Simulation summary

Within r2SCAN on HSE06 geometries, Co on Ti's site in anatase TiO2 (I41/amd) (charge 0, spin 1/2, about C2v symmetry, nucleus: Ti with 6 O at 1.92 to 2.00 Å, 3.03 Å from the atom with the most spin, mean of 2 alike) (remark: hardly checked against measurements for such a metal; a lower, rearranged state exists; in a test radical the isotropic part was over 25% off the all-electron value) is found to have an isotropic ⁴⁷Ti hyperfine coupling a of -3.27 MHz and an axial ⁴⁷Ti hyperfine coupling b (A∥ = a + 2b) of -0.33 MHz.
An O interstitial paired with Ti substituting for Si (Oᵢ–Ti_Si) in 4H-SiC (4H polytype, charge -1, spin 1/2, on the quasi-cubic site of Si, about Cs symmetry, nucleus: Ti with 1 O at 1.95 Å and 4 C at 2.03 to 2.08 Å, part of the defect and with the most spin) was studied in r2SCAN on HSE06 geometries (remark: transition-metal guests' couplings missed their lab check; this charge is never the stable one; sensitive to the k-mesh; much of the isotropic part may be the PAW potential's error; rough, as it's sensitive to the k-mesh; the orbital term is left out, and may be large; in a test radical the isotropic part was over 25% off the all-electron value), where its isotropic ⁴⁷Ti hyperfine coupling a equals 0.81 MHz.